DFT results

r2SCAN meta-GGA run on β-silicon nitride, silicon-site vanadium, most stable geometry for each charge state (remark: not checked against measurements) finished: relaxation volume (charge 0) = 5.9 Å³
HSE06 hybrid DFT run on 4H-silicon carbide, silicon-site boron, most stable geometry for each charge state (remark: not checked against measurements) finished: relaxation volume (charge 0) = -4.2 Å³, slope of the formation energy with tensile biaxial strain in the (001) plane (charge 0) = 101 meV/%, slope of the formation energy with tensile strain under uniaxial stress along [100] (charge 0, minimum over orientations) = 30 meV/%, slope of the formation energy with tensile strain under uniaxial stress along [100] (charge 0, maximum over orientations) = 60 meV/%